Simulation summary

1. Hf6GeAs3P2 [C2/m]: r2SCAN occupation n_4s per As atom 1.5, DOS-weighted average of E − E_F over occupied As 4s states -12.06 eV, occupation n_4p per As atom 3.8, DOS-weighted average of E − E_F over occupied As 4p states -4.03 eV, occupation n_3p per P atom 3.8, DOS-weighted average of E − E_F over occupied P 3p states -4.75 eV
2. VMg2LaN4 [Pmn21]: r2SCAN occupation n_5d per La atom 1.5, mean energy of the filled lanthanum 5d states measured from the valence band edge -2.29 eV, occupation n_4f per La atom 0.2, mean energy of the filled lanthanum 4f states measured from the valence band edge -1.47 eV, occupation n_3d per V atom 3.1, mean energy of the filled vanadium 3d states measured from the valence band edge -2.64 eV
3. CrRbGeSe3 [P21/m]: r²SCAN+rVV10 occupation n_4p per Rb atom 6.0, mean energy of the filled rubidium 4p states measured from the valence band edge -11.90 eV, occupation n_3d per Cr atom 4.7, mean energy of the filled chromium 3d states measured from the valence band edge -2.50 eV, occupation n_4s per Ge atom 1.6, mean energy of the filled germanium 4s states measured from the valence band edge -7.91 eV
4. CaI2·8H2O [P-1]: r²SCAN+rVV10 occupation n_2p per O atom 5.0, mean energy of the filled oxygen 2p states measured from the valence band edge -4.75 eV, occupation n_1s per H atom 0.4, mean energy of the filled hydrogen 1s states measured from the valence band edge -7.58 eV, occupation n_5p per I atom 5.6, mean energy of the filled iodine 5p states measured from the valence band edge -0.56 eV
5. YCaCsBr6 [P-31c]: r²SCAN+rVV10 occupation n_5p per Cs atom 6.0, mean energy of the filled cesium 5p states measured from the valence band edge -6.07 eV, occupation n_4d per Y atom 1.7, occupation n_4p per Br atom 5.6, mean energy of the filled bromine 4p states measured from the valence band edge -0.85 eV
6. TlNbK6As4 [Pnma]: r²SCAN+rVV10 occupation n_3p per K atom 6.0, mean energy of the filled potassium 3p states measured from the valence band edge -14.48 eV, occupation n_4d per Nb atom 4.1, occupation n_6s per Tl atom 1.7, mean energy of the filled thallium 6s states measured from the valence band edge -5.36 eV, occupation n_6p per Tl atom 1.7
7. CaTlRbBr6 [P-31c]: r²SCAN+rVV10 occupation n_4p per Rb atom 6.0, mean energy of the filled rubidium 4p states measured from the valence band edge -8.72 eV, occupation n_6s per Tl atom 1.1, mean energy of the filled thallium 6s states measured from the valence band edge -5.16 eV, occupation n_6p per Tl atom 1.4, occupation n_4p per Br atom 5.5
8. RhNiMg2 [P4/mmm]: r2SCAN occupation n_3d per Ni atom 9.1, DOS-weighted average of E − E_F over occupied Ni 3d states -1.33 eV, occupation n_4d per Rh atom 8.9, DOS-weighted average of E − E_F over occupied Rh 4d states -1.89 eV
9. ScCaBO4 [P21/m]: r2SCAN occupation n_3d per Sc atom 1.2, mean energy of the filled scandium 3d states measured from the valence band edge -2.89 eV, occupation n_2p per B atom 0.9, mean energy of the filled boron 2p states measured from the valence band edge -4.92 eV, occupation n_2p per O atom 5.0, mean energy of the filled oxygen 2p states measured from the valence band edge -2.68 eV
10. Hg2CuBS4 [I-4]: r2SCAN occupation n_3d per Cu atom 9.8, mean energy of the filled copper 3d states measured from the valence band edge -1.61 eV, occupation n_5d per Hg atom 10, mean energy of the filled mercury 5d states measured from the valence band edge -7.11 eV, occupation n_2p per B atom 2.3, occupation n_3p per S atom 4.7
11. VOF2 [P1]: r²SCAN+U occupation n_3d per V atom 2.9, mean energy of the filled vanadium 3d states measured from the valence band edge -3.74 eV, occupation n_2p per O atom 4.6, mean energy of the filled oxygen 2p states measured from the valence band edge -3.75 eV, occupation n_2p per F atom 5.6, mean energy of the filled fluorine 2p states measured from the valence band edge -4.88 eV
12. Pt4Pd7Mg [P-1]: r2SCAN occupation n_4d per Pd atom 9.3, DOS-weighted average of E − E_F over occupied Pd 4d states -2.69 eV, occupation n_5d per Pt atom 9.0, DOS-weighted average of E − E_F over occupied Pt 5d states -3.10 eV